crystal  symmetry  system  method  result
cubic Ga4CdZnO8  F-43m, #216  at 7.5 GPa  PBEsol  lattice parameter along the a axis 8.395 angstrom; density 6.565 g/cm^3; mean NN distance 1.978 angstrom; shortest Zn–neighbor distance in the first coordination shell 1.983 angstrom; d_max from Zn to its first coordination shell 1.983 angstrom; ΔV/V0 -3.780 %
cubic Si5Ge3  P-43m, #215  -  PBEsol  lattice parameter along the a axis 5.512 angstrom; density 3.553 g/cm^3; mean NN distance 2.375 angstrom; shortest Si–neighbor distance in the first coordination shell 2.363 angstrom; d_max from Si to its first coordination shell 2.395 angstrom
LaYSc2O6  I-42m  +1.5% biaxial strain in the (110) plane  PBEsol  lattice parameter along the a axis 5.597 angstrom; unit-cell parameter c 8.131 angstrom; density 5.397 g/cm^3; mean NN distance 2.128 angstrom; shortest O–neighbor distance in the first coordination shell 2.032 angstrom; d_max from O to its first coordination shell 2.102 angstrom
SnGe7  Pmm2  -  r2SCAN  lattice parameter along the a axis 4.089 angstrom; cell parameter along the b axis 8.191 angstrom; unit-cell parameter c 5.792 angstrom; density 5.367 g/cm^3; mean NN distance 2.480 angstrom